First-principles data

rutile (titanium(IV) oxide)
functional: revPBE
remark: doubtful: it includes the strain energy of another functional's geometry
energy relative to the anatase structure: 43.85 meV/atom